low-density amorphous InGaZnO4 (4.75 g/cm³), O atom (bonded to 2 In and 1 Ga; 3.30 Å from the defect) (the lower in shift of 2 such) at an O vacancy (charge 0; the missing O was bonded to 2 In and 1 Ga; nearest metals In at 1.5 Å, Ga at 1.7 Å, Zn at 2.5 Å, In at 2.7 Å and Ga at 3.0 Å); r2SCAN meta-GGA (remark: not checked against measurements; a learned potential made the glass; includes a lasting rearrangement of the glass; with the core hole its sign may differ); initial-state O 1s core-level binding energy shift relative to the O average in the defect-free film: -0.20 eV; initial-state ΔBE(O 1s) vs. the same atom without the defect: 0.10 eV
amorphous In-Zn oxide (In:Zn = 1:2), O atom (bonded to 4 Zn; 2.81 Å from the defect) at an O vacancy (charge +2; the missing O was bonded to 2 In and 2 Zn; nearest metals Zn at 2.3 Å, Zn at 2.3 Å, In at 2.7 Å, In at 3.0 Å and Zn at 3.0 Å); r2SCAN meta-GGA (remark: not checked against measurements; a learned potential made the glass; without the cell's charged background, about 0.2 eV higher per unit of positive charge; with the core hole its sign may differ); initial-state O 1s core-level binding energy shift relative to the O average in the defect-free film: 0.32 eV; initial-state ΔBE(O 1s) vs. the same atom without the defect: 0.52 eV
amorphous In-Ga-Zn oxide (In:Ga:Zn = 2:3:1), O atom (neighbours Ga at 1.92 Å (which has 3 O), Zn at 1.93 Å (4 O), In at 2.17 Å (6 O), In at 2.50 Å (4 O); 2.44 Å from the defect) at an O vacancy holding one H (charge -1; as H on metal; the missing O was bonded to 2 In and 2 Ga; nearest metals In at 1.6 Å, In at 2.1 Å, Ga at 2.2 Å, Ga at 2.3 Å and Zn at 3.4 Å); r2SCAN meta-GGA (remark: not checked against measurements; a learned potential made the glass; metals trap two of the electrons, and in HSE06 such forms are almost never as stable as charge +1; without the cell's charged background, about 0.2 eV higher per unit of positive charge; with the core hole its sign may differ); initial-state O 1s core-level binding energy shift relative to the O average in the defect-free film: 0.20 eV; initial-state ΔBE(O 1s) vs. the same atom without the defect: 0.34 eV
amorphous In-Ga-Zn oxide (In:Ga:Zn = 4:1:1), O atom (bonded to 4 In; 3.01 Å from the defect) (the lower in shift of 2 such) at an O vacancy with one H 2.9 Å away (charge -1; as H on metal; the missing O was bonded to 3 In and 1 Zn; the metals nearest to the vacant site are In at 1.9 Å, In at 2.1 Å, Zn at 2.2 Å, In at 2.2 Å and In at 3.6 Å); r2SCAN meta-GGA (remark: not checked against measurements; a learned potential made the glass; it may ionize in a larger cell; metals trap two of the electrons, and in HSE06 such forms are almost never as stable as charge +1; without the cell's charged background, about 0.2 eV higher per unit of positive charge; with the core hole its sign may differ); initial-state O 1s core-level binding energy shift relative to the O average in the defect-free film: -0.40 eV; initial-state ΔBE(O 1s) vs. the same atom without the defect: -0.07 eV
amorphous In-Zn-O with In:Zn = 5:1, O atom (bonded to 3 In and 1 Zn; 3.91 Å from the defect) at an O vacancy holding one H (charge +1; as H on metal; the missing O was bonded to 4 In; nearest metals In at 2.0 Å, In at 2.4 Å, In at 2.4 Å, In at 2.9 Å and In at 3.4 Å); r2SCAN meta-GGA (remark: not checked against measurements; a learned potential made the glass; without the cell's charged background, about 0.2 eV higher per unit of positive charge; with the core hole its sign may differ); initial-state O 1s core-level binding energy shift relative to the O average in the defect-free film: 0.06 eV; initial-state ΔBE(O 1s) vs. the same atom without the defect: 0.21 eV
amorphous In-Ga-Zn oxide (In:Ga:Zn = 2:1:1), O atom (bonded to 2 In, 1 Ga and 1 Zn; 3.24 Å from the defect) at an O vacancy holding one H (charge +1; as H on metal; the missing O was bonded to 1 In, 2 Ga and 1 Zn; nearest metals Ga at 1.8 Å, Zn at 1.8 Å, In at 2.2 Å, Ga at 2.9 Å and In at 3.7 Å); r2SCAN meta-GGA (remark: not checked against measurements; a learned potential made the glass; without the cell's charged background, about 0.2 eV higher per unit of positive charge; with the core hole its sign may differ); initial-state O 1s core-level binding energy shift relative to the O average in the defect-free film: 0.23 eV; initial-state ΔBE(O 1s) vs. the same atom without the defect: -0.27 eV
amorphous In-Ga-O with In:Ga = 3:1, O atom (bonded to 2 In and 1 Ga; 3.03 Å from the defect) at an O vacancy (charge 0; the missing O was bonded to 3 In; nearest metals In at 1.6 Å, In at 2.2 Å, In at 2.6 Å, In at 2.8 Å and Ga at 3.0 Å); r2SCAN meta-GGA (remark: not checked against measurements; a learned potential made the glass; with the core hole its sign may differ); initial-state O 1s core-level binding energy shift relative to the O average in the defect-free film: 0.27 eV; initial-state ΔBE(O 1s) vs. the same atom without the defect: 0.17 eV
amorphous indium gallium zinc oxide with an atomic ratio of In:Ga:Zn = 1:4:1, O atom (bonded to 2 In and 2 Ga; 3.51 Å from the defect) at an O vacancy (charge 0; the missing O was bonded to 1 In, 1 Ga and 2 Zn; nearest metals Zn at 1.7 Å, In at 1.7 Å, Zn at 1.8 Å, Ga at 2.4 Å and Ga at 3.6 Å); r2SCAN meta-GGA (remark: not checked against measurements; a learned potential made the glass; with the core hole its sign may differ); initial-state O 1s core-level binding energy shift relative to the O average in the defect-free film: 0.23 eV; initial-state ΔBE(O 1s) vs. the same atom without the defect: -0.16 eV
amorphous Ga-Zn-O with Ga:Zn = 2:1, O atom (bonded to 3 Ga; 3.95 Å from the defect) at interstitial H (charge +1; as a hydroxyl; nearest metals Zn at 2.3 Å, Ga at 2.4 Å, Zn at 2.5 Å, Ga at 2.7 Å and Ga at 3.2 Å); r2SCAN meta-GGA (remark: not checked against measurements; a learned potential made the glass; includes a lasting rearrangement of the glass; without the cell's charged background, about 0.2 eV higher per unit of positive charge; with the core hole its sign may differ); initial-state O 1s core-level binding energy shift relative to the O average in the defect-free film: 0.15 eV; initial-state ΔBE(O 1s) vs. the same atom without the defect: -0.10 eV
amorphous In-Zn oxide (In:Zn = 1:3), O atom (bonded to 1 In and 3 Zn; 3.11 Å from the defect) at interstitial H (charge -1; as H on metal; nearest metals In at 1.8 Å, Zn at 2.5 Å, Zn at 2.6 Å, Zn at 2.7 Å and Zn at 3.2 Å); r2SCAN meta-GGA (remark: not checked against measurements; a learned potential made the glass; usually not the lowest form at this charge; without the cell's charged background, about 0.2 eV higher per unit of positive charge; with the core hole its sign may differ); initial-state O 1s core-level binding energy shift relative to the O average in the defect-free film: 0.12 eV; initial-state ΔBE(O 1s) vs. the same atom without the defect: -0.09 eV
amorphous In-Zn-O with In:Zn = 1:1, O atom (bonded to 3 In and 1 Zn; 3.68 Å from the defect) at interstitial H (charge -1; as a hydroxyl; nearest metals Zn at 2.4 Å, Zn at 2.5 Å, Zn at 2.8 Å, Zn at 2.8 Å and Zn at 2.8 Å); r2SCAN meta-GGA (remark: not checked against measurements; a learned potential made the glass; it may ionize in a larger cell; metals trap two of the electrons, and in HSE06 such forms are almost never as stable as charge +1; without the cell's charged background, about 0.2 eV higher per unit of positive charge; with the core hole its sign may differ); initial-state O 1s core-level binding energy shift relative to the O average in the defect-free film: 0.24 eV; initial-state ΔBE(O 1s) vs. the same atom without the defect: -0.29 eV
amorphous In-Ga-Zn oxide (In:Ga:Zn = 1:1:2), O atom (bonded to 1 In, 1 Ga and 1 Zn; 3.06 Å from the defect) at interstitial H (charge -1; as H on metal; nearest metals Zn at 1.7 Å, In at 2.0 Å, In at 2.8 Å, Zn at 3.1 Å and Ga at 3.4 Å); r2SCAN meta-GGA (remark: not checked against measurements; a learned potential made the glass; usually not the lowest form at this charge; without the cell's charged background, about 0.2 eV higher per unit of positive charge; with the core hole its sign may differ); initial-state O 1s core-level binding energy shift relative to the O average in the defect-free film: -0.72 eV; initial-state ΔBE(O 1s) vs. the same atom without the defect: -0.14 eV
amorphous In-Ga-O with In:Ga = 1:5, O atom (neighbours Ga at 1.86 Å (which has 4 O), Ga at 1.87 Å (5 O), Ga at 2.09 Å (5 O)), no defects, quench #3; r2SCAN meta-GGA (remark: not checked against measurements; a learned potential made the glass); initial-state O 1s core-level binding energy shift relative to the O average in the defect-free film: -0.05 eV
amorphous In-Ga-O with In:Ga = 1:2, O atom (bonded to 1 In and 2 Ga; to 2 In and 2 Ga without the defect; 2.91 Å from the defect) at an O vacancy holding one H (charge -1; as H on metal; the missing O was bonded to 2 In and 1 Ga; nearest metals Ga at 1.6 Å, In at 2.4 Å, In at 2.5 Å, Ga at 3.2 Å and Ga at 3.4 Å); r2SCAN meta-GGA (remark: not checked against measurements; a learned potential made the glass; metals trap two of the electrons, and in HSE06 such forms are almost never as stable as charge +1; includes a lasting rearrangement of the glass; without the cell's charged background, about 0.2 eV higher per unit of positive charge; with the core hole its sign may differ); initial-state O 1s core-level binding energy shift relative to the O average in the defect-free film: 0.29 eV; initial-state ΔBE(O 1s) vs. the same atom without the defect: 0.14 eV
amorphous Ga2O3, O atom (bonded to 4 Ga; to 3 Ga without the defect; 1.74 Å from the defect) at an O vacancy (charge +2; the missing O was bonded to 3 Ga; nearest metals Ga at 1.8 Å, Ga at 2.1 Å, Ga at 2.4 Å, Ga at 2.8 Å and Ga at 3.3 Å); r2SCAN meta-GGA (remark: not checked against measurements; a learned potential made the glass; the structure isn't a minimum in HSE06; includes a lasting rearrangement of the glass; without the cell's charged background, about 0.2 eV higher per unit of positive charge; with the core hole its sign may differ); initial-state O 1s core-level binding energy shift relative to the O average in the defect-free film: 0.46 eV; initial-state ΔBE(O 1s) vs. the same atom without the defect: 0.39 eV
amorphous In-Ga-Zn oxide (In:Ga:Zn = 3:1:2), O atom (bonded to 3 In and 1 Zn; 2.90 Å from the defect) at an O vacancy with one H 4.0 Å away (charge -1; as H on metal; the missing O was bonded to 2 In and 2 Zn; the metals nearest to the vacant site are In at 1.3 Å, In at 1.7 Å, In at 2.8 Å, Zn at 3.8 Å and Ga at 3.8 Å); r2SCAN meta-GGA (remark: not checked against measurements; a learned potential made the glass; metals trap two of the electrons, and in HSE06 such forms are almost never as stable as charge +1; without the cell's charged background, about 0.2 eV higher per unit of positive charge; with the core hole its sign may differ); initial-state O 1s core-level binding energy shift relative to the O average in the defect-free film: -0.28 eV; initial-state ΔBE(O 1s) vs. the same atom without the defect: 0.10 eV
amorphous Ga-Zn-O with Ga:Zn = 1:2, O atom (bonded to 3 Zn; 3.46 Å from the defect) at an O vacancy (charge +2; the missing O was bonded to 1 Ga and 3 Zn; nearest metals Zn at 2.3 Å, Zn at 2.8 Å, Zn at 3.3 Å, Zn at 3.3 Å and Zn at 3.6 Å); r2SCAN meta-GGA (remark: not checked against measurements; a learned potential made the glass; includes a lasting rearrangement of the glass; without the cell's charged background, about 0.2 eV higher per unit of positive charge; with the core hole its sign may differ); initial-state O 1s core-level binding energy shift relative to the O average in the defect-free film: -0.82 eV; initial-state ΔBE(O 1s) vs. the same atom without the defect: -0.32 eV
non-crystalline In2O3, O atom (bonded to 3 In; to 4 In without the defect; 2.57 Å from the defect) at two interstitial H from a split H2 (charge 0; as one H on metal and a hydroxyl; the metals nearest to either H are In at 1.9 Å, In at 2.1 Å, In at 2.6 Å, In at 2.6 Å and In at 3.1 Å); r2SCAN meta-GGA (remark: not checked against measurements; a learned potential made the glass; includes a lasting rearrangement of the glass; with the core hole its sign may differ); initial-state O 1s core-level binding energy shift relative to the O average in the defect-free film: -0.10 eV; initial-state ΔBE(O 1s) vs. the same atom without the defect: -0.63 eV
amorphous indium gallium zinc oxide with an atomic ratio of In:Ga:Zn = 3:2:1, O atom (bonded to 3 In; 2.05 Å from the defect) at interstitial H (charge +1; as a hydroxyl; nearest metals Zn at 2.3 Å, In at 2.4 Å, In at 2.6 Å, In at 2.7 Å and In at 3.5 Å); r2SCAN meta-GGA (remark: not checked against measurements; a learned potential made the glass; without the cell's charged background, about 0.2 eV higher per unit of positive charge; with the core hole its sign may differ); initial-state O 1s core-level binding energy shift relative to the O average in the defect-free film: 0.18 eV; initial-state ΔBE(O 1s) vs. the same atom without the defect: 0.32 eV
amorphous indium gallium zinc oxide with an atomic ratio of In:Ga:Zn = 1:1:4, O atom (bonded to 2 In and 2 Zn; 3.00 Å from the defect) at interstitial H (charge -1; as H on metal; nearest metals Zn at 1.7 Å, In at 2.0 Å, Zn at 2.8 Å, In at 3.3 Å and Zn at 3.4 Å); r2SCAN meta-GGA (remark: not checked against measurements; a learned potential made the glass; usually not the lowest form at this charge; without the cell's charged background, about 0.2 eV higher per unit of positive charge; with the core hole its sign may differ); initial-state O 1s core-level binding energy shift relative to the O average in the defect-free film: -0.28 eV; initial-state ΔBE(O 1s) vs. the same atom without the defect: -0.07 eV
all-amorphous Al2O3-on-In3GaZn2O8 stack, model's only O atom bonded to two Al, one Ga and one In in the amorphous Al2O3 in a stack; PBEsol on HSE06 geometries (remark: atoms' shifts narrowly missed their lab check; one small model of the interface); initial-state O 1s BE shift vs. the mean BE inside a-Al2O3: 0.72 eV
amorphous In-Ga-O with In:Ga = 1:1, O atom (bonded to 1 In and 2 Ga; 3.01 Å from the defect) at an O vacancy with one H 4.3 Å away (charge -1; as H on metal; the missing O was bonded to 1 In and 2 Ga; the metals nearest to the vacant site are Ga at 1.6 Å, Ga at 1.7 Å, In at 1.8 Å, Ga at 2.7 Å and Ga at 4.2 Å); r2SCAN meta-GGA (remark: not checked against measurements; a learned potential made the glass; metals trap two of the electrons, and in HSE06 such forms are almost never as stable as charge +1; without the cell's charged background, about 0.2 eV higher per unit of positive charge; with the core hole its sign may differ); initial-state O 1s core-level binding energy shift relative to the O average in the defect-free film: -0.22 eV; initial-state ΔBE(O 1s) vs. the same atom without the defect: -0.06 eV
amorphous In-Ga-O with In:Ga = 2:1, O atom (bonded to 2 In and 1 Ga; 3.66 Å from the defect) at an O vacancy (charge +2; the missing O was bonded to 3 In and 1 Ga; nearest metals Ga at 1.8 Å, In at 2.1 Å, In at 2.1 Å, In at 2.6 Å and Ga at 3.8 Å); r2SCAN meta-GGA (remark: not checked against measurements; a learned potential made the glass; includes a lasting rearrangement of the glass; without the cell's charged background, about 0.2 eV higher per unit of positive charge; with the core hole its sign may differ); initial-state O 1s core-level binding energy shift relative to the O average in the defect-free film: -0.01 eV; initial-state ΔBE(O 1s) vs. the same atom without the defect: -0.04 eV
amorphous indium gallium zinc oxide with an atomic ratio of In:Ga:Zn = 3:1:1, O atom (bonded to 3 In and 1 Zn; 3.61 Å from the defect) at an O vacancy holding one H (charge +1; as H on metal; the missing O was bonded to 2 In, 1 Ga and 1 Zn; nearest metals Ga at 1.8 Å, Zn at 2.3 Å, In at 2.6 Å, In at 2.9 Å and In at 3.1 Å); r2SCAN meta-GGA (remark: not checked against measurements; a learned potential made the glass; without the cell's charged background, about 0.2 eV higher per unit of positive charge; with the core hole its sign may differ); initial-state O 1s core-level binding energy shift relative to the O average in the defect-free film: -0.03 eV; initial-state ΔBE(O 1s) vs. the same atom without the defect: 0.01 eV